Computed values

Crystal & Symmetry & Case & Functional & Density of states within about 0.4 eV of the Fermi level [states/eV per atom] \\
\hline
Sr3HfAl2O9 & P-3m1 & Ga_Al center, Ga doping level: 25% & r2SCAN & 0.601 \\